DFT results

RPBE on r2SCAN+rVV10 geometries run on Ta single atom on free-standing 1L 1H-MoS2 with three S column vacancies about one ring (remark: not checked against measurements; leaving the opening costs more; at its deepest site the atom has taken the place of one Mo, which it pushed off) finished: barrier to pass through the sheet from its deepest site = 2.27 eV